DFT results

- (001)-oriented monoclinic ZrO2 after surface hydroxylation (7.5 × 10¹⁴ OH/cm² in bridging sites), surface O atom (bonded to 2 Zr, and to Zr of the adsorbate; 0.7 Å below the adsorbate-free surface's top heavy atom; one of 2 alike) beside the adsorbed product of the step O-H* + Zr(NMe2)4 → O-Zr(NMe2)3* + HNMe2, surface coverage 0.93 nm⁻²: r²SCAN on r²SCAN+rVV10 geometries (remark: the product may have lower forms) ground-state Bader charge of O -1.32 e, O Bader charge (core-hole state, incl. hole charge) -0.81 e, range (max − min) of O 1s shifts over like atoms in the initial-state approximation 0.29 eV
- OH-terminated m-HfO2(-111) (terminal OH: 2.3 nm⁻², bridging OH: 2.3 nm⁻²), O atom (in C6H15O3Ti; bonded to H and Ti, and to Hf of the surface) of the adsorbed product of the step O-Ti(OiPr)3* + H2O → O-Ti(OH)(OiPr)2* + iPrOH (earlier: Ti(OiPr)4 binds at O-H and loses OiPr as iPrOH), surface coverage 0.76 nm⁻²: r²SCAN on r²SCAN+rVV10 geometries (remark: the product may have lower forms) ground-state Bader charge of O -1.26 e, O Bader charge (core-hole state, incl. hole charge) -0.81 e, increase in the adsorbate's Bader electron population with the core hole (an overestimate of the charge transfer) 0.23